| Compound | Space group | System | Functional | Remark | Highest optical phonon frequency at Γ [cm-1] |
|---|---|---|---|---|---|
| AlAsCdS | R3m, rhombohedral | on the lattice of CdGaAsS | DFT-LDA | without LO-TO splitting | 408 |
| Hg2Y | P6/mmm, hexagonal | - | DFT (PBEsol) | without LO-TO splitting | 136 |
| AsCa3F3 | P2_1/m, monoclinic | - | r²SCAN+D3(BJ)-ATM | without LO-TO splitting | 473 |
| CsCl-type CsH | Pm-3m | - | DFT (PBEsol) | without LO-TO splitting | 364 |
| Cl4SSc4Se3 | Fmm2, orthorhombic | +1% biaxial strain in the (001) plane | rVV10 | without LO-TO splitting | 307 |
| ordered Hf0.5Zr0.5WSi2 | Pm, monoclinic | - | DFT (PBEsol) | without LO-TO splitting | 410 |
| CoIrMnPb | F-43m, cubic | at 12 GPa | DFT (PBEsol) | without LO-TO splitting | 222 |
| Sr2CrNbO6 | C2/m | +1% uniaxial strain along [010] | hybrid DFT (HSE06) | not the ground state; without LO-TO splitting | 852 |